{"compound": "reaction Rh(acac)(cod)* → Rh(cod)* + acac* on Rh(211) precovered with 1.1 acac per nm²", "system": "1.78 nm² cell, acac: acetylacetonate, cod: 1,5-cyclooctadiene", "method": "optB88-vdW//rev-vdW-DF2", "remark": "the same calculation in rev-vdW-DF2 missed its lab check on clean surfaces' barriers; the barrier may be far too high, as the path may not begin at the reactant's lowest pose", "activation barrier from the adsorbed reactant [eV]": 1.50, "energy of the transition state relative to the gas-phase reactant [eV]": -2.06}
{"compound": "reaction Ru(cymene)(chd)* → Ru(cymene)* + chd* on Ru(0001) precovered with 7.5 O per nm²", "system": "1.59 nm² cell, chd: 1,3-cyclohexadiene, cymene: p-cymene", "method": "r²SCAN+rVV10//rev-vdW-DF2", "remark": "the same calculation in rev-vdW-DF2 missed its lab check on clean surfaces' barriers; includes a transfer of charge that depends on the cell, and is probably overstated; the path may rise further; only an estimate, as no saddle converged", "activation barrier from the adsorbed reactant [eV]": 0.91}
{"compound": "reaction Ir(C2H4)2(Cp)* → Ir(cyclo[CCHCHCHCH])(C2H4)2* + H* on Ir(211) precovered with 7.7 O per nm²", "system": "surface cell area 1.82 nm²", "method": "r²SCAN+rVV10//rev-vdW-DF2", "remark": "the same calculation in rev-vdW-DF2 missed its lab check on clean surfaces' barriers", "activation barrier from the adsorbed reactant [eV]": 0.71}